DFT results

formula	case	method	quadrupole coupling eQVzz/h of ²⁵Mg [MHz]	net spin on the atom (in its Voronoi cell) [electrons]
B1 magnesium oxide	C on the O site, charge 0, spin 1, about D3d symmetry, nucleus: Mg with 5 O at 2.04 to 2.14 Å and 1 C at 2.18 Å, 2.18 Å from the atom with the most spin, mean of 6 alike	DD-PBE0 on HSE06 geometries	-4.63	0.044